DFT results

InGaZnO4 (amorphous, low density, 5.24 g/cm³), O atom (neighbours Zn at 1.96 Å (which has 4 O), Zn at 2.08 Å (4 O), Zn at 2.11 Å (4 O), In at 2.14 Å (5 O)), pristine, quenched model 4, 1 eV broadening, energies calibrated against the measured ZnO peak by r²SCAN with a full core hole (remark: not checked against measurements; a learned potential made the glass) -> absolute height of the 1st of 2 peaks in the oxygen K-edge absorption spectrum 1.11 Mb, O K-edge XAS peak cross-section (peak 2 of 2) 0.39 Mb